Simulation summary

Task: estimate the DFT (r2SCAN) result for HfZr3BN3 (Pm-3m) (remark: metallic, and in good metals electrons carry most of the heat).
Answer: K/G 1.46, longitudinal speed of sound 7.37 km/s, speed of sound (transverse waves) 4.41 km/s, vm 4.88 km/s, TD 626 K and minimal lattice thermal conductivity (k_min) 1.7 W m-1 K-1

Q: What does DFT (r2SCAN) give for Ba8Al (I4/mmm) (remark: metallic, and in good metals electrons carry most of the heat)?
A: The K/G is 1.65, the longitudinal speed of sound is 2.14 km/s, the speed of sound (transverse waves) is 1.24 km/s, the vm is 1.38 km/s, the TD is 106 K and the minimal lattice thermal conductivity (k_min) is 0.17 W m-1 K-1.

Task: estimate the DFT (r2SCAN) result for Ti2Ni2Rh (P4/mbm) (remark: metallic, and in good metals electrons carry most of the heat).
Answer: K/G 3.12, longitudinal speed of sound 5.94 km/s, speed of sound (transverse waves) 2.81 km/s, vm 3.16 km/s, TD 398 K and minimal lattice thermal conductivity (k_min) 1.1 W m-1 K-1

Q: What does DFT (r2SCAN) give for ZnAs2O4 (P42/mbc)?
A: The K/G is 2.38, the longitudinal speed of sound is 4.44 km/s, the speed of sound (transverse waves) is 2.30 km/s, the vm is 2.58 km/s, the TD is 316 K and the minimal lattice thermal conductivity (k_min) is 0.86 W m-1 K-1.

Task: estimate the DFT (r2SCAN) result for InSi23 (Pm-3n) (remark: metallic, and in good metals electrons carry most of the heat).
Answer: K/G 1.58, longitudinal speed of sound 8.01 km/s, speed of sound (transverse waves) 4.69 km/s, vm 5.20 km/s, TD 551 K and minimal lattice thermal conductivity (k_min) 1.2 W m-1 K-1

Q: What does r²SCAN+U give for Zn7Mo6O24 (P-1)?
A: The K/G is 2.22, the longitudinal speed of sound is 4.11 km/s, the speed of sound (transverse waves) is 2.18 km/s, the vm is 2.44 km/s, the TD is 302 K and the minimal lattice thermal conductivity (k_min) is 0.82 W m-1 K-1.

Task: estimate the r²SCAN+U result for In2V2O7 (Fd-3m).
Answer: K/G 3.29, longitudinal speed of sound 7.01 km/s, speed of sound (transverse waves) 3.26 km/s, vm 3.67 km/s, TD 494 K and minimal lattice thermal conductivity (k_min) 1.5 W m-1 K-1

Q: What does DFT (r2SCAN) give for Ba2PtSn6 (P-3m1) (remark: metallic, and in good metals electrons carry most of the heat)?
A: The K/G is 1.54, the longitudinal speed of sound is 2.88 km/s, the speed of sound (transverse waves) is 1.70 km/s, the vm is 1.88 km/s, the TD is 182 K and the minimal lattice thermal conductivity (k_min) is 0.37 W m-1 K-1.

Q: What does r²SCAN+rVV10 give for Co(ClO4)2 (R-3)?
A: The K/G is 1.15, the longitudinal speed of sound is 4.15 km/s, the speed of sound (transverse waves) is 2.63 km/s, the vm is 2.89 km/s, the TD is 371 K and the minimal lattice thermal conductivity (k_min) is 0.97 W m-1 K-1.

Task: estimate the DFT (r2SCAN) result for Ba2Ge5N8 (Pmn21).
Answer: K/G 1.93, longitudinal speed of sound 6.27 km/s, speed of sound (transverse waves) 3.47 km/s, vm 3.87 km/s, TD 473 K and minimal lattice thermal conductivity (k_min) 1.2 W m-1 K-1

Task: estimate the DFT (r2SCAN) result for La4Au3Zn (Pmm2) (remark: metallic, and in good metals electrons carry most of the heat).
Answer: K/G 4.19, longitudinal speed of sound 3.01 km/s, speed of sound (transverse waves) 1.28 km/s, vm 1.45 km/s, TD 142 K and minimal lattice thermal conductivity (k_min) 0.34 W m-1 K-1

Task: estimate the r²SCAN+rVV10 result for TlBaPS4 (P21/m).
Answer: K/G 1.76, longitudinal speed of sound 2.94 km/s, speed of sound (transverse waves) 1.67 km/s, vm 1.85 km/s, TD 185 K and minimal lattice thermal conductivity (k_min) 0.39 W m-1 K-1

Q: What does r²SCAN+rVV10 give for BaAu2SiS4 (I222)?
A: The K/G is 3.10, the longitudinal speed of sound is 3.06 km/s, the speed of sound (transverse waves) is 1.45 km/s, the vm is 1.63 km/s, the TD is 169 K and the minimal lattice thermal conductivity (k_min) is 0.40 W m-1 K-1.

Q: What does r²SCAN+U give for BaSrFe2O6 (P4/mmm) (remark: metallic, and in good metals electrons carry most of the heat)?
A: The K/G is 1.60, the longitudinal speed of sound is 6.91 km/s, the speed of sound (transverse waves) is 4.03 km/s, the vm is 4.47 km/s, the TD is 583 K and the minimal lattice thermal conductivity (k_min) is 1.6 W m-1 K-1.

Task: estimate the r²SCAN+U result for Na14Mn2O9 (P-3).
Answer: K/G 1.75, longitudinal speed of sound 6.12 km/s, speed of sound (transverse waves) 3.48 km/s, vm 3.87 km/s, TD 477 K and minimal lattice thermal conductivity (k_min) 1.2 W m-1 K-1

Task: estimate the DFT (r2SCAN) result for BaGeF (R-3m).
Answer: K/G 1.80, longitudinal speed of sound 4.16 km/s, speed of sound (transverse waves) 2.35 km/s, vm 2.61 km/s, TD 270 K and minimal lattice thermal conductivity (k_min) 0.59 W m-1 K-1

Q: What does DFT (r2SCAN) give for SrRhIrB2 (I-4m2) (remark: metallic, and in good metals electrons carry most of the heat)?
A: The K/G is 1.49, the longitudinal speed of sound is 4.91 km/s, the speed of sound (transverse waves) is 2.92 km/s, the vm is 3.23 km/s, the TD is 381 K and the minimal lattice thermal conductivity (k_min) is 0.94 W m-1 K-1.

Task: estimate the DFT (r2SCAN) result for Ni5AuSe8 (F-43m) (remark: metallic, and in good metals electrons carry most of the heat).
Answer: K/G 3.35, longitudinal speed of sound 4.08 km/s, speed of sound (transverse waves) 1.89 km/s, vm 2.13 km/s, TD 238 K and minimal lattice thermal conductivity (k_min) 0.62 W m-1 K-1

Q: What does r²SCAN+rVV10 give for C22H34Co2N2O20 (P-1)?
A: The K/G is 2.43, the longitudinal speed of sound is 5.01 km/s, the speed of sound (transverse waves) is 2.59 km/s, the vm is 2.89 km/s, the TD is 420 K and the minimal lattice thermal conductivity (k_min) is 1.3 W m-1 K-1.

Task: estimate the DFT (r2SCAN) result for TaV2B4 (Immm) (remark: metallic, and in good metals electrons carry most of the heat).
Answer: K/G 1.26, longitudinal speed of sound 8.49 km/s, speed of sound (transverse waves) 5.27 km/s, vm 5.81 km/s, TD 829 K and minimal lattice thermal conductivity (k_min) 2.4 W m-1 K-1

Q: What does DFT (r2SCAN) give for Cr3AsN (I4/mcm) (remark: metallic, and in good metals electrons carry most of the heat)?
A: The K/G is 1.58, the longitudinal speed of sound is 6.43 km/s, the speed of sound (transverse waves) is 3.77 km/s, the vm is 4.18 km/s, the TD is 545 K and the minimal lattice thermal conductivity (k_min) is 1.5 W m-1 K-1.

Q: What does DFT (r2SCAN) give for Nb2Ni9Au (P4/mmm) (remark: metallic, and in good metals electrons carry most of the heat)?
A: The K/G is 2.31, the longitudinal speed of sound is 5.73 km/s, the speed of sound (transverse waves) is 3.00 km/s, the vm is 3.36 km/s, the TD is 436 K and the minimal lattice thermal conductivity (k_min) is 1.2 W m-1 K-1.

Task: estimate the DFT (r2SCAN) result for NaIn3S5 (Pbam).
Answer: K/G 2.08, longitudinal speed of sound 4.56 km/s, speed of sound (transverse waves) 2.47 km/s, vm 2.76 km/s, TD 295 K and minimal lattice thermal conductivity (k_min) 0.68 W m-1 K-1

Task: estimate the r²SCAN+U result for Mn5Cr3O16 (Cm).
Answer: K/G 1.69, longitudinal speed of sound 7.51 km/s, speed of sound (transverse waves) 4.32 km/s, vm 4.80 km/s, TD 658 K and minimal lattice thermal conductivity (k_min) 1.9 W m-1 K-1